[PBEsol+DMFT at 600 K, paramagnetic] N2 Sc1 V1 in I4₁/amd, double counting: following, bands: pbesol, kelvin: 600: DMFT spectral gap in the paramagnetic state = 0.0 eV, mass enhancement m*/m from DFT+DMFT = 1.79, γ per formula unit (DMFT) = 8.7 mJ/(mol K²), DMFT long-time local moment along one axis in the paramagnetic state, maximum over sites = 0.67 μB, largest instantaneous local magnetic moment along one axis from DMFT = 1.83 μB
[r²SCAN+DMFT at 600 K with a fixed double counting, paramagnetic] C5 Cr1 Hf4 in I4/m, double counting: fixed, bands: r2scan, kelvin: 600: DMFT spectral gap in the paramagnetic state = 0.0 eV, largest instantaneous local magnetic moment along one axis from DMFT = 2.39 μB
[PBEsol+DMFT at 600 K with a fixed double counting, paramagnetic] Co2Ni in Pnma, double counting: fixed, kelvin: 600: DMFT spectral gap in the paramagnetic state = 0.0 eV, mass enhancement m*/m from DFT+DMFT = 2.10, γ per formula unit (DMFT) = 54.4 mJ/(mol K²), DMFT long-time local moment along one axis in the paramagnetic state, maximum over sites = 0.80 μB, largest instantaneous local magnetic moment along one axis from DMFT = 1.62 μB
[PBEsol+DMFT at 600 K with a fixed double counting, paramagnetic] Co1 Ge1 Sc1 in P6̄2m, double counting: fixed, kelvin: 600: DMFT spectral gap in the paramagnetic state = 0.0 eV, mass enhancement m*/m from DFT+DMFT = 1.60, γ per formula unit (DMFT) = 7.5 mJ/(mol K²), DMFT long-time local moment along one axis in the paramagnetic state, maximum over sites = 0.40 μB, largest instantaneous local magnetic moment along one axis from DMFT = 1.50 μB